| crystal | method | remark | result |
|---|---|---|---|
| Ag(100) deposited on YSF(0001), coincidence cell 4 | r2SCAN+rVV10 | this method failed a lab check: work of separation | work of interfacial separation 0.418 J m-2 |
| Pbcm PbO(100) on I4/mmm Ba2PbO4(110) | r2SCAN+rVV10 | - | work of interfacial separation 0.429 J m-2; shortest film–substrate distance 2.66 angstrom; interface dipole potential 0.0244 eV |
| As$_2$Se$_3$(010) deposited on ZnSe$_2$(110) | r2SCAN+rVV10 | - | work of interfacial separation 0.345 J m-2; shortest film–substrate distance 3.00 angstrom; interface dipole potential -0.361 eV |
| Fm-3m NaI(110) on Cmcm TlI(001) | r2SCAN+rVV10 | - | work of interfacial separation 0.458 J m-2; shortest film–substrate distance 3.05 angstrom; interface dipole potential -0.0391 eV |
| cubic CdS(110) deposited on CdSiAs$_2$(101) | r2SCAN+rVV10 | - | work of interfacial separation 0.712 J m-2; shortest film–substrate distance 2.26 angstrom; interface dipole potential 0.431 eV |
| TiW(100) [bcc (100)] deposited on W$_5$Si$_3$(100) | r2SCAN+rVV10 | - | work of interfacial separation 3.65 J m-2; shortest film–substrate distance 2.41 angstrom; Φ(TiW) − Φ(W$_5$Si$_3$) -0.343 eV |
| La$_2$O$_2$S(0001) deposited on BaTe(100) | r2SCAN+rVV10 | - | work of interfacial separation 0.603 J m-2; shortest film–substrate distance 2.56 angstrom; interface dipole potential -0.561 eV |
| BaHBr(001) deposited on TiO$_2$(100) (P4$_2$/mnm) | r2SCAN+rVV10 | - | work of interfacial separation 0.572 J m-2; shortest film–substrate distance 2.80 angstrom; interface dipole potential -0.195 eV |